When antipolar orthorhombic (Pbca) Hf0.5Zr0.5O2 with Y on 6.25% of the cation sites and Ta on 6.25% of the cation sites (clamped to the polar phase's (001) plane at -2% biaxial strain, in its own lowest orientation, one quasi-random Hf14Zr14Y2Ta2O64 cell) is calculated with DFT (LDA) (remark: not checked against measurements), the computed E_gap (counting any defect levels) is 3.65 eV.
We ran RPBE//rev-vdW-DF2 on the reaction Ni(tmeda)Cl2* → Ni(CH3N(CH2)CH2CH2N(CH3)CH3)Cl2* + H* on Ni/Si-terminated NiSi(111) precovered with 2.6 N(CH3)2 per nm² (1.54 nm² cell, tmeda: tetramethylethylenediamine) (remark: the barrier may be too low, as DFT didn't follow the whole path; may be bound too weakly, as this method favours another spin; it binds differently on the clean surface) and found that its change in apparent activation energy relative to the clean surface, both measured from the gas phase is 1.52 eV.
When Al(CH3)2Cl* dissociation to Al(CH3)Cl* and CH3* on Al-precovered, Al-terminated Al3Ti(110) (17.1 added atoms/nm²) (A = 1.4 nm²) is calculated with harmonic transition-state theory on rev-vdW-DF2 (remark: this method missed its lab check on clean surfaces' barriers; the barrier may be too high, as the path starts above the reactants' lowest state; may be too fast, as any rise to the separated fragments isn't counted), the log10 of the forward rate coefficient in s⁻¹ at 200 °C is 8.6, the log10 of the forward rate coefficient in s⁻¹ at 300 °C is 9.2, the log10 of the forward rate coefficient in s⁻¹ at 400 °C is 9.6 and the log10 of the reaction probability per gas-surface collision at 300 °C is -0.3.
When S on Si's site next to Sb on Si's site in diamond cubic Si in Fd-3m (charge 0, spin 1/2, about C3v symmetry, nucleus: Si with 1 S at 2.31 Å and 3 Si at 2.33 to 2.35 Å, with the most spin, mean of 3 alike) is calculated with DD-PBE0 on HSE06 geometries (remark: the cell is far too small for this state), the net unpaired spin inside the atomic Voronoi polyhedron is 0.084 electrons.
We ran LC-ωPBE-D3(BJ)/SMD//B3LYP-D4 with no outer waters on the aqueous conversion of [WO(C4H4O6)(OH)(H2O)] (distorted square pyramidal, doublet, ligand bound by 1 alcohol O and 1 carboxyl O, protonated at alcohol O and carboxyl O) to [WO(C4H5O6)(OH)2(H2O)2] (octahedral, doublet, ligand bound by 1 carboxyl O, protonated at alcohol O ×2 and carboxyl O) (balanced by liquid water; ligand, in any protonation state: L-tartrate) (remark: not checked against measurements) and found that its standard Gibbs energy change (ΔG°, 25 °C) is 12.1 kJ/mol.
When Rh(C5HF6O2)(CO)2 adsorbed on Rh(100) (hfac: hexafluoroacetylacetonate) is calculated with detailed balance with unit sticking on r2SCAN+rVV10//rev-vdW-DF2 (remark: the same calculation in rev-vdW-DF2 missed its lab check on binding energies), the log10 of the rate constant for desorption in s⁻¹ at 200 °C is -36.0, the log10 of the rate constant for desorption in s⁻¹ at 300 °C is -26.3 and the log10 of the rate constant for desorption in s⁻¹ at 400 °C is -19.5.
When a single Mn adatom on Ti(0001) is calculated with transition-state theory on PBEsol (remark: the same calculation in r2SCAN+rVV10 missed its lab check on barriers; a lower route may have been missed; the program warned about an electronic state; functionals disagree on its spin; only a scale, as the barrier is under 3 kT), the surface-diffusion hop rate per path, lowest-barrier direction, 400 °C is 5.1e+11 s⁻¹.
We ran r2SCAN on PBEsol geometries on substitutional Fe (Au site) at the 1/2⟨110⟩ dislocation of 60° character in Au in Fm-3m (1/2⟨110⟩(111) slip system, dislocation line along ⟨110⟩, one defect every 8.7 Å along the dislocation) (remark: this method missed its lab check in other metals) and found that its dislocation binding energy Eb (Eb > 0 means attraction) is 0.06 eV.
When the reaction O-H* + SiH2(NEt2)2 → O-SiH2(NEt2)* + HNEt2 (first ligand exchange) on hydroxylated monoclinic-phase HfO2(-111) slab with 2.3 on-top OH, 2.3 bridging OH and 2.3 H2O per nm² (surface supercell of 1.31 nm²) is calculated with r2SCAN+rVV10, the zero-point vibrational contribution to ΔE_ads in the pre-reaction state is 0.02 eV.
We ran binary-encounter-Bethe (BEB) theory on G0W0 levels//ωB97X-D3(BJ) on gaseous LaH(tBu)2 (name: bis(tert-butyl)hydridolanthanum) (remark: not checked against measurements) and found that its maximum total EI cross section is 32.3 Å² and its electron energy at which the ionization cross section peaks is 66 eV.
When a surface Zr atom (bonded to 6 O, and to Br of the adsorbate; 1.5 Å below the adsorbate-free surface's top heavy atom; one of 2 alike) beside the adsorbed product of the step O-H* + ZrBr4 → O-ZrBr3* + HBr on hydroxylated monoclinic ZrO2(-111), with 4.5 bridging OH per nm² (coverage 0.75 per nm²) is calculated with PBEsol ΔSCF on r2SCAN+rVV10 geometries (remark: its lab check passed, but had no case like this; its calibration, in a metal, may not carry over; the product may have lower forms; less sure for a transition metal in a compound), the Zr 3d5/2 binding energy (referenced to the vacuum level of the adsorbate-free surface, calibrated to one measured line) is 185.59 eV.
We ran LAK on r2SCAN geometries on a Ga atom (with a share of the trapped electrons; neighbours O at 1.82, 1.86, 1.92 and 1.94 Å; nearest metal In at 3.01 Å; 1.99 Å from the defect) at an O vacancy (charge 0; the missing O was bonded to 1 In and 2 Ga; nearest metals Ga at 1.7 Å, Ga at 2.0 Å, In at 2.4 Å, In at 2.9 Å and Ga at 3.7 Å) in amorphous In-Ga-O with In:Ga = 2:1 (remark: such values missed their lab check; a learned potential made the glass; it may ionize in a larger cell) and found that its ⁷¹Ga NMR quadrupolar coupling parameter C_Q is 14.2 MHz and its electric field gradient asymmetry parameter is 0.84.
When the band of the C-C stretch of CH3 bonded to C (mixed with the N-C stretch of CH3 bonded to N; the higher in wavenumber of 2 such; 2 modes per cell) at the reacting site before the step N-Hf(NH2)(NEtMe)2* + NH3 → N-Hf(NH2)2(NEtMe)* + HNEtMe (earlier: Hf(NEtMe)4 binds at N-H and loses NEtMe as HNEtMe, then NH3 replaces the grafted group's NEtMe with NH2, releasing HNEtMe) on β-Si3N4(0001) covered with NH2 (6.0 nm⁻²) and NH (6.0 nm⁻²) (simulation cell of 1.5 nm²) is calculated with r2SCAN+rVV10 (remark: such values missed their lab check in r2SCAN+rVV10), the lower end of the band's harmonic frequency range is 1047 cm⁻¹ and the highest harmonic frequency in the band is 1065 cm⁻¹.
When an O atom (neighbours Ga at 1.88 Å (which has 4 O), Zn at 1.95 Å (4 O), Zn at 1.99 Å (4 O), Zn at 2.24 Å (5 O); 2.49 Å from the defect) at an O vacancy with one H 2.4 Å away (charge -1; as H on metal; the missing O was bonded to 4 Zn; the metals nearest to the vacant site are Zn at 1.6 Å, Zn at 1.6 Å, Zn at 1.8 Å, Zn at 2.3 Å and Zn at 3.2 Å) in amorphous Ga-Zn-O with Ga:Zn = 1:5 is calculated with HSE06 ΔSCF on r2SCAN geometries (remark: not checked against measurements; a learned potential made the glass; the structure isn't a minimum in HSE06; it may ionize in a larger cell; metals trap two of the electrons, and in HSE06 such forms are almost never as stable as charge +1; without the cell's charged background, about 0.2 eV higher per unit of positive charge), the core-electron binding energy shift ΔCEBE of O 1s from the O mean in the defect-free film is 0.15 eV.
When a Zn atom (bonded to 4 O; 2.91 Å from the defect) at interstitial H (charge -1; as a hydroxyl; nearest metals Zn at 2.6 Å, In at 2.8 Å, Ga at 2.8 Å, In at 2.8 Å and Zn at 2.9 Å) in amorphous In-Ga-Zn-O (In:Ga:Zn = 3:1:2) is calculated with HSE06 on r2SCAN geometries (remark: such values missed their lab check; a learned potential made the glass; it may ionize in a larger cell; metals trap two of the electrons, and in HSE06 such forms are almost never as stable as charge +1), the ⁶⁷Zn quadrupole coupling C_Q (eQV_zz/h) is -15.6 MHz.
When a Ga atom (bonded to 4 O; 2.96 Å from the defect) at interstitial H (charge -1; as a hydroxyl; nearest metals Zn at 2.5 Å, Ga at 2.5 Å, Zn at 2.6 Å, Ga at 2.7 Å and Zn at 2.8 Å) in amorphous Ga-Zn-O with Ga:Zn = 1:2 is calculated with HSE06 on r2SCAN geometries (remark: such values missed their lab check; a learned potential made the glass; it may ionize in a larger cell; metals trap two of the electrons, and in HSE06 such forms are almost never as stable as charge +1), the ⁷¹Ga NMR quadrupolar coupling parameter C_Q is 7.7 MHz.
We ran r2SCAN ΔSCF on r2SCAN+rVV10 geometries on an N atom (bonded to 2 C and Si, and to Si of the surface) of intact adsorbed SiH2(NEt2)2 on dehydrated a-SiO2 (strained, exposed Si sites, 1.4 free OH nm⁻²) (adsorbate coverage of 0.69 per nm²) (remark: not checked against measurements; one small patch, and a learned potential made the glass; the surface is metastable, as it has a lower form; at best metastable, as a reacted form is lower) and found that its N 1s core-level shift (CLS) vs. N bonded to 2 C and Si in gas-phase BDEAS is 2.31 eV, its initial-state part of the N 1s shift (relative to N bonded to 2 C and Si in gaseous SiH2(NEt2)2) is 3.32 eV and its final-state (screening) part of the N 1s shift (relative to N bonded to 2 C and Si in gaseous SiH2(NEt2)2) is -1.01 eV.
When the reaction Al(CH3)* → Al* + CH3* on Al/Rh-terminated RhAl(110) precovered with 5.9 Al(CH3) per nm² (A = 1.01 nm²) is calculated with rev-vdW-DF2 (remark: this method missed its lab check on clean surfaces' barriers; the barrier may be too high, as the path starts above the reactants' lowest state; the saddle has no imaginary mode on a rigid slab), the activation barrier relative to the adsorbed reactant is 1.84 eV and the change in apparent activation energy relative to the clean surface, both measured from the gas phase is 1.31 eV.
We ran rev-vdW-DF2//r2SCAN+rVV10 on AlN(0001), with OH on three in four of the top Al atoms and H2O on the rest, after adsorbing 8.0 HF per nm² (1.00 nm² cell) (remark: a rebuilt layer, which a real surface needn't reach; the polar slab has an unscreened field; the starting surface has a lower form) and found that its surface-modification-induced change in vacuum level relative to the electrostatic potential at the slab center is 0.24 eV.
We ran HISS on Au on Hf's site in HfZrO4 in Pc (net spin 0 μB at charge -3 and 1 μB at charge -4) (remark: it has rearranged away from the named sites; one charge is never the lowest (negative U); the host also self-traps holes; such values missed their lab check) and found that its emission FWHM at 0 K for hole capture in charge state -4 is 0.48 eV.
When tetragonal (P42/nmc) ZrO2 with Er on 6.25% of the cation sites and compensating vacancies on 1.56% of the O sites (clamped to the polar phase's (111) plane at 0% biaxial strain, in its own lowest orientation, one quasi-random Zr30Er2O63 cell) is calculated with HSE06 on r2SCAN+rVV10 geometries (remark: not checked against measurements; 4f levels left out), the highest occupied level relative to that of the polar Pca2_1 film, aligned at the anions is -0.14 eV and the E_CBM − E_CBM(polar Pca21 film), aligned at the anions is 0.68 eV.
We ran PBE0-D3(BJ) on r2SCAN+rVV10 geometries on the reaction Ga-O + H2S → Ga-SH + H-O of one molecule with one Ga-O bond in a-Ga2O3 (one bond selected for low TS and product energies, r = 1.79 Å, CN(attacked Ga) = 4 O, CN(leaving O) = 2 Ga, angle at the leaving atom 103°) (remark: a learned potential made the glass) and found that its computed Eg (Γ point, unreacted cell without the molecule) is 4.58 eV and its computed reactant-state energy gap of the cell at the Gamma point (molecule alongside) is 3.87 eV.
We ran LC-ωPBE-D3(BJ)/SMD//B3LYP-D4 on the aqueous reaction in which H2O2 combined with NH3 oxidizes the silicon–silicon bond of Si(SiH3)2F-SiH3 (a molecular model of silicon) (microsolvated by 3 additional waters, 1 M etchant with its components preassociated, oxidation via a stepwise route) (remark: this method missed its lab check; in ωB97M-V/SMD it lies below a neighboring minimum, so is no barrier from that side) and found that its free energy of TS1 (Si–O formation with H transfer) relative to the isolated reactants at 25 °C is 24.6 kJ/mol.
We ran HSE06 + one-dimensional multiphonon theory on a Mg_Sn center in rutile SnO2 (spin-polarized, total moment 1 μB at charge state -1 and 0 μB at charge state -2) (remark: other routes probably dominate; such values missed their lab check badly, and real capture can be far faster) and found that its electron capture cross-section σn at 300 K via direct multiphonon emission, defect charge q = -1 before capture is 1.9e-21 cm², its electron capture cross-section σn at 150 K via direct multiphonon emission, defect charge q = -1 before capture is 6.4e-22 cm², its electron capture cross-section σn at 450 K via direct multiphonon emission, defect charge q = -1 before capture is 2.9e-21 cm², its nonradiative electron capture coefficient at 300 K, direct multiphonon emission, for a center initially in charge state -1 is 4.6e-14 cm³/s and its activation energy of the electron capture cross-section near 300 K, charge state -1 is 0.03 eV.